crystal	symmetry	case	method	result
MgCdZnO3	No. 156	uniaxial strain ε = +1.5% along [1-100]	DFT-PBEsol	energy relative to the unstrained cell 0.713 meV/atom; uniaxial stress, positive in tension 1.326 GPa
SnWMoS6	No. 8	uniaxial strain ε = +1% along [010]	SCAN+rVV10	energy relative to the unstrained cell 1.103 meV/atom; uniaxial stress, positive in tension 1.890 GPa
indium(III) oxide (In2O3)	No. 148	sheared by +1.5% between the [11-20] and [1-100] axes	DFT-r2SCAN	energy relative to the unstrained cell 0.744 meV/atom; shear stress 1.182 GPa
Na2InGaH4	Amm2	+2.4% uniaxial strain along [001], other dimensions held	PBEsol+D3	energy relative to the unstrained cell 1.073 meV/atom; uniaxial stress, positive in tension 0.906 GPa